DFT results

PBEsol ΔSCF on r2SCAN+rVV10 geometries gives a Cl atom (bonded to Al; one of 3 alike) of intact adsorbed AlCl3 on H/Si(100)-(2×1) (1 ML, one H per dimer atom) (coverage 0.85 per nm²) (remark: its lab check passed, but had no case like this) a core-level Cl 2p3/2 binding energy (from the vacuum level of the adsorbate-free surface, calibrated to one measured line) of 203.89 eV.